At the r2SCAN+rVV10 level, an individual Rh atom on an uncovered AlN(10-10) substrate shows a distance to the nearest N atom (at its lowest site) of 2.22 Å, a height above the clean surface's outermost atom (at its lowest site) of 1.53 Å, a Bader charge (at its lowest site) of -0.31 e and a magnitude of its Hirshfeld spin moment (at its lowest site) of 0.97 μB.